Simulation summary

IrRhMg6Sr2 (Fm-3m, cubic) / r²SCAN / computed energy band gap 0.0 eV
LiBaIrF6 (P312) / HSE06 / computed energy band gap 4.7 eV